## zinc-blende BP in F-43m, point defect Si(i), defect charge +2, concentration 1e20 cm⁻³, carrier-phonon scattering not included
HSE06 (partly with r2SCAN force constants) + T-matrix and Boltzmann transport results
remark: the same calculation in r2SCAN missed its lab check on dopants that give free carriers; from a small supercell, whose images affect the defect strongly; the force constants are rough
κ_ph at T = 200 K: 349 W/mK
κ_ph at T = 400 K: 156 W/mK
κ_ph at T = 600 K: 110 W/mK

## cubic BAs in F-43m, point defect C(B), defect charge +1, concentration 1e20 cm⁻³, carrier-phonon scattering not included
HSE06 (partly with r2SCAN force constants) + T-matrix and Boltzmann transport results
remark: the same calculation in r2SCAN missed its lab check on dopants that give free carriers
κ_ph at T = 200 K: 984 W/mK
κ_ph at T = 400 K: 595 W/mK
κ_ph at T = 600 K: 380 W/mK

## 4H-SiC, point defect Mo(C), 4H polytype, hexagonal C site, charge state +2, Mo relaxed off-center, resembling a vacancy-interstitial pair, free-carrier scattering neglected, defect concentration 1×10²⁰ cm⁻³, directionally averaged
r2SCAN + T-matrix and Boltzmann transport results
remark: this method missed its lab check on dopants that give free carriers; the defect's scattering is probably a little low
κ_ph at T = 200 K: 185 W/mK
κ_ph at T = 400 K: 94.0 W/mK
κ_ph at T = 600 K: 69.1 W/mK

## zinc-blende Ge0.5Si0.5 in F-43m, point defect C(Si), ordered model, charge q = 0, n_def = 1×10²⁰ cm⁻³
r2SCAN + T-matrix and Boltzmann transport results
remark: this method missed its lab check; the real, disordered material conducts heat much less well
κ_ph at T = 200 K: 134 W/mK
κ_ph at T = 400 K: 70.1 W/mK
κ_ph at T = 600 K: 48.1 W/mK